[r2SCAN+rVV10] pristine monoclinic HfO2(-111), surface Hf atom (bonded to 6 O, and to O of the adsorbate; 1.3 Å below the adsorbate-free surface's top heavy atom) beside the adsorbed product of the step MoO2Cl2 → MoO2Cl* + Cl*, areal coverage of 0.76 per square nanometer (remark: the product may have lower forms): shortest bond length Hf-O = 2.04 Å, longest bond length Hf-O = 2.23 Å, bond length Hf-O (to the adsorbate) = 2.29 Å